formula & case & theory & remark & result \\
\hline
Si0.5Ge0.5(100)-(2×1), with one F on each dimer atom & etch step (*Ge)2(*SiF)GeF + H(g) → (*Ge)2GeHF + *SiF• (H• breaking the Ge-Si dimer bond, from the Ge side), 1.22 nm² cell & r2SCAN+rVV10 & not checked against measurements; one random arrangement of the alloy & product energy with respect to the separated reactants -1.32 eV; best-site reaction energy, ΔE$_{r}$, with the separated reactants as the zero of energy -1.46 eV \\
the reaction MoBr* + H* → Mo* + HBr* on Mo(110) & - & r2SCAN+rVV10//rev-vdW-DF2 & this method puts whole depositions too far uphill & ΔE$_{r}$ (each adsorbed species calculated separately) 2.46 eV \\
β-Si$_{3}$N$_{4}$(0001) slab with 6.0 NH$_{2}$ and 6.0 NH surface sites per nm² & reaction N-H* + SiH2Cl2 → N-SiHCl2* + H2 (first ligand exchange), cell area 1.50 nm² & RPBE//r2SCAN+rVV10 & not checked against measurements; other bonds change too & reaction energy from separated reactants to separated products -0.35 eV; E(adsorbed products before desorption) − E(separated reactants) -0.33 eV; desorption energy of the gaseous byproduct -0.02 eV \\
reaction Rh(C2H4)2(Cp)* → Rh(C2H4)2* + (Cp)* on Si-terminated MnP-type RhSi(011) (axes b < a < c) & - & r2SCAN+rVV10//rev-vdW-DF2 & this method puts whole depositions too far uphill & ΔE$_{r}$ (each adsorbed species calculated separately) -1.79 eV \\
elementary step SiCl$_{2}$OH* → SiCl$_{2}$* + OH* over the Si termination of hexagonal MoSi$_{2}$(10$\bar{1}$1) & - & rev-vdW-DF2 & not checked against measurements & ΔE$_{r}$ (each adsorbed species calculated separately) -0.11 eV \\
H-passivated Si(100)-2×1 with each dimer atom bonded to one H & reaction HfCp2Me2 → Hf(C5H5)2Me* + Me* (opening one of the surface's Si-Si bonds; HfCp2Me2 = bis(cyclopentadienyl)dimethylhafnium), surface cell area 1.18 nm² & rev-vdW-DF2//r2SCAN+rVV10 & not checked against measurements & reaction energy with the products still adsorbed, referenced to the separated reactants -0.44 eV \\
amorphous HfO$_{2}$ with 6.7 OH per 100 Å² of surface & reaction [C2H3O2]* + HfCp2Me2 → Me* + [C2H3O2]Hf(C5H5)2Me* (HfCp2Me2 = bis(cyclopentadienyl)dimethylhafnium) at a full inhibitor layer of acetic acid (bound by AcOH + OH* → C2H3O2* + H2O; 6.7 per nm²), less one molecule per cell,, surface cell area 1.19 nm² & r2SCAN+rVV10 & not checked against measurements; one patch of a glass that a learned potential made & reaction energy with the products still adsorbed, referenced to the separated reactants 0.53 eV \\
CH$_{2}$CHCCH* → CH$_{2}$CHCC* + H* on the Mo/N-terminated β-Mo$_{2}$N(001) surface & - & r2SCAN+rVV10//rev-vdW-DF2 & not checked against measurements; the program warned about an electronic state & ΔE$_{r}$ (each adsorbed species calculated separately) -0.04 eV \\
amorphous Al$_{2}$O$_{3}$ with 7.2 OH per 100 Å² of surface & reaction [C6H6N]* + MoOCl4 → Cl* + [C6H6N]MoOCl3 at a full inhibitor layer of aniline (bound by aniline + OH* → C6H6N* + H2O; 4.5 per nm²), surface cell area 1.11 nm² & HSE06-D3(BJ)//r2SCAN+rVV10 & not checked against measurements; its electronic state is in doubt; one patch of a glass that a learned potential made; the slab has a lower form & reaction energy from the separated reactants to the separated products -0.43 eV \\
surface reaction Al(C$_{2}$H$_{5}$)$_{2}$* + CuCl* ⟶ Al(C$_{2}$H$_{5}$)$_{2}$Cl* + Cu* on the Al-terminated (001) slab of θ-phase CuAl$_{2}$ & - & r2SCAN+rVV10//rev-vdW-DF2 & this method puts whole depositions too far uphill; the surface itself rearranges & ΔE$_{r}$ (each adsorbed species calculated separately) -0.36 eV \\
the reaction Ti(CH2)(CH3)* → Ti(CH3)* + CH2* on N/Ti-terminated TiN(100) & - & optB88-vdW//rev-vdW-DF2 & this method puts whole depositions too far uphill & ΔE$_{r}$ (each adsorbed species calculated separately) 1.97 eV \\
reaction Al(CH$_{3}$)$_{3}$Cl* + Rh(PF$_{3}$)$_{2}$* → Rh(CH$_{3}$)(PF$_{3}$)$_{2}$* + Al(CH$_{3}$)$_{2}$Cl* on the Al/Rh-terminated RhAl(110) surface & - & rev-vdW-DF2 & this method puts whole depositions too far uphill; a pose with a barely broken bond is lower & ΔE$_{r}$ (each adsorbed species calculated separately) -0.13 eV \\
*CH$_{2}$NH → *CH$_{2}$N + *H over Co(0001) & - & RPBE//rev-vdW-DF2 & not checked against measurements & ΔE$_{r}$ (each adsorbed species calculated separately) -0.42 eV \\
amorphous MgSiO3 & reaction Mg-O + HF → Mg-F + H-O of one molecule with one Mg-O bond, at one 2.03 Å bond picked for a low transition state, with the attacked Mg bonded to 5 O, and the leaving O to 1 Si and 2 Mg at angles of 132° and 134° to the bond & r2SCAN on r2SCAN+rVV10 geometries & the same calculation in r2SCAN+rVV10 missed its lab check on reaction energies; a learned potential made the glass; other bonds change too; the search is unsure in glasses with a metal; the molecule falls apart with no barrier; the attacked bond doesn't fully break & reaction energy ΔE referenced to the isolated molecule and the bare glass, negative if favorable -1.26 eV \\
the reaction SiHOCH3* → CH3O* + SiH* on Si-terminated TaSi2(10-12) & - & RPBE//rev-vdW-DF2 & not checked against measurements; the surface itself rearranges & ΔE$_{r}$ (each adsorbed species calculated separately) -0.23 eV \\
amorphous TiO$_{2}$ with 4.1 OH per 100 Å² of surface & reaction O-H* + MoO2Br2 → O-MoO2Br* + HBr, surface cell area 1.46 nm² & rev-vdW-DF2//r2SCAN+rVV10 & not checked against measurements; one patch of a glass that a learned potential made & reaction energy with the products still adsorbed, referenced to the separated reactants -0.76 eV; reaction energy from the separated reactants to the separated products -0.38 eV; desorption energy E$_{des}$ of the gas-phase product 0.38 eV \\